When the (010) surface of Cu5Sb [C2/m] (3.7 Å film) is calculated with r2SCAN, the mean NN distance is 2.471 Å, the film thickness t from the outermost nuclear positions is 2.383 Å and the shortest interatomic distance is 2.423 Å.